BCl/W(110)
functional: rev-vdW-DF2
shortest bond from adsorbate B to surface W: 2.21 Å
B-Cl bond length within the adsorbate: 1.77 Å